Simulation summary

PBEsol on rescaled r²SCAN geometries gives interstitial N in Ru (P63/mmc) (under 1 bar of N2, if no compound forms) (remark: the same calculation in r2SCAN missed its lab check on heats of solution) a common logarithm of the equilibrium N-to-host atom ratio in solid solution at 100 °C of -25.8, a common logarithm of the equilibrium N-to-host atom ratio in solid solution at 400 °C of -16.3 and a common logarithm of the equilibrium N-to-host atom ratio in solid solution at 800 °C of -11.8.
r²SCAN+rVV10 on rescaled r²SCAN geometries gives a N interstitial defect in Ni3Si (Pm-3m, #221) (in equilibrium with N2 at 1 bar, compound phases excluded) (remark: not checked against measurements) a common logarithm of the equilibrium N-to-host atom ratio in solid solution at 100 °C of -31.2, a common logarithm of the equilibrium N-to-host atom ratio in solid solution at 400 °C of -19.7 and a common logarithm of the equilibrium N-to-host atom ratio in solid solution at 800 °C of -14.3.
r2SCAN predicts that a N interstitial defect in Al (Fm-3m, #225) (in 1 bar NH3 + 1 bar H2, provided no compound precipitates) (remark: this method missed its lab check on heats of solution; beyond the dilute limit, so only a formal value) has a common logarithm of the equilibrium N-to-host atom ratio in solid solution at 100 °C of 3.5, a common logarithm of the equilibrium N-to-host atom ratio in solid solution at 400 °C of 2.6 and a common logarithm of the equilibrium N-to-host atom ratio in solid solution at 800 °C of 2.3.
PBEsol on rescaled r²SCAN geometries predicts that a N interstitial defect in Hf (P63/mmc, #194) (in equilibrium with N2 at 1 bar, compound phases excluded) (remark: the same calculation in r2SCAN missed its lab check on heats of solution; beyond the dilute limit, so only a formal value) has a common logarithm of the equilibrium N-to-host atom ratio in solid solution at 100 °C of 51.3, a common logarithm of the equilibrium N-to-host atom ratio in solid solution at 400 °C of 26.5 and a common logarithm of the equilibrium N-to-host atom ratio in solid solution at 800 °C of 15.0.
RPBE on rescaled r²SCAN geometries gives N bound to a monovacancy in Rh (Fm-3m, #225) (vacancies in thermal equilibrium, NH3 and H2 partial pressures of 1 bar each, neglecting compound formation) (remark: not checked against measurements) a common logarithm of the equilibrium N-to-host atom ratio in solid solution at 100 °C of -43.1, a common logarithm of the equilibrium N-to-host atom ratio in solid solution at 400 °C of -23.0 and a common logarithm of the equilibrium N-to-host atom ratio in solid solution at 800 °C of -13.4.
RPBE gives a N interstitial defect in Ni (Fm-3m, #225) (ferromagnetic state, in equilibrium with N2 at 1 bar, provided no compound precipitates) (remark: this method missed its lab check on heats of solution) a common logarithm of the equilibrium N-to-host atom ratio in solid solution at 100 °C of -19.7, a common logarithm of the equilibrium N-to-host atom ratio in solid solution at 400 °C of -13.0 and a common logarithm of the equilibrium N-to-host atom ratio in solid solution at 800 °C of -9.8.
RPBE on rescaled r²SCAN geometries gives interstitial N in TaC (Fm-3m) (under 1 bar each of NH3 and H2, if no compound forms) (remark: not checked against measurements) a common logarithm of the equilibrium N-to-host atom ratio in solid solution at 100 °C of -63.4, a common logarithm of the equilibrium N-to-host atom ratio in solid solution at 400 °C of -34.5 and a common logarithm of the equilibrium N-to-host atom ratio in solid solution at 800 °C of -20.9.
PBEsol on rescaled r²SCAN geometries predicts that a N interstitial defect in Pd (Fm-3m, #225) (in 1 bar NH3 + 1 bar H2, provided no compound precipitates) (remark: the same calculation in r2SCAN missed its lab check on heats of solution; run without spin, though r2SCAN would give the crystal moments) has a common logarithm of the equilibrium N-to-host atom ratio in solid solution at 100 °C of -25.6, a common logarithm of the equilibrium N-to-host atom ratio in solid solution at 400 °C of -13.5 and a common logarithm of the equilibrium N-to-host atom ratio in solid solution at 800 °C of -7.7.
PBEsol on rescaled RPBE geometries predicts that interstitial N in Co (Fm-3m) (ferromagnetic, under 1 bar of N2, if no compound forms) (remark: the same calculation in RPBE missed its lab check on heats of solution; beyond the dilute limit, so only a formal value) has a common logarithm of the equilibrium N-to-host atom ratio in solid solution at 100 °C of -0.6.
PBEsol on rescaled r²SCAN geometries gives a N interstitial defect in TiAl (P4/mmm, #123) (in 1 bar NH3 + 1 bar H2, provided no compound precipitates) (remark: not checked against measurements; run without spin, though r2SCAN would give the crystal moments; beyond the dilute limit, so only a formal value) a common logarithm of the equilibrium N-to-host atom ratio in solid solution at 100 °C of 22.6, a common logarithm of the equilibrium N-to-host atom ratio in solid solution at 400 °C of 12.9 and a common logarithm of the equilibrium N-to-host atom ratio in solid solution at 800 °C of 8.7.
r²SCAN on rescaled RPBE geometries predicts that a N interstitial defect in Fe (Im-3m, #229) (ferromagnetic state, in equilibrium with N2 at 1 bar, provided no compound precipitates) (remark: the same calculation in RPBE missed its lab check on heats of solution; this functional tends to overestimate metals' moments; beyond the dilute limit, so only a formal value) has a common logarithm of the equilibrium N-to-host atom ratio in solid solution at 100 °C of 0.3 and a common logarithm of the equilibrium N-to-host atom ratio in solid solution at 400 °C of -1.6.
PBEsol on rescaled r²SCAN geometries gives N bound to a monovacancy in W (Im-3m, #229) (vacancies in thermal equilibrium, NH3 and H2 partial pressures of 1 bar each, neglecting compound formation) (remark: not checked against measurements) a common logarithm of the equilibrium N-to-host atom ratio in solid solution at 100 °C of -37.3, a common logarithm of the equilibrium N-to-host atom ratio in solid solution at 400 °C of -19.8 and a common logarithm of the equilibrium N-to-host atom ratio in solid solution at 800 °C of -11.5.
r²SCAN+rVV10 on rescaled r²SCAN geometries predicts that a N interstitial defect in RhSi (Pnma, #62) (in equilibrium with N2 at 1 bar, compound phases excluded) (remark: not checked against measurements) has a common logarithm of the equilibrium N-to-host atom ratio in solid solution at 100 °C of -31.9, a common logarithm of the equilibrium N-to-host atom ratio in solid solution at 400 °C of -19.9 and a common logarithm of the equilibrium N-to-host atom ratio in solid solution at 800 °C of -14.3.